DFT results

Task: estimate the hybrid DFT (HSE06) result for interstitial Mo in monoclinic HfO2 (space group P21/c) (charge +1, spin 1/2, about C1 symmetry, nucleus: O with 3 Hf at 2.03 to 2.12 Å, 2.93 Å from the atom with the most spin).
Answer: spin-up minus spin-down p occupation in the atom's PAW sphere 0.016 electrons

Task: estimate the hybrid DFT (HSE06) result for a defect pair of Ge incorporated on the Si sublattice and H at an interstitial site in low quartz (SiO2) (charge 0, spin 1/2, about C1 symmetry, nucleus: O with 1 Si at 1.62 Å and 1 Ge at 1.80 Å, 1.8 Å from the atom with the most spin) (remark: this charge is never the stable one).
Answer: spin-up minus spin-down p occupation in the atom's PAW sphere 0.089 electrons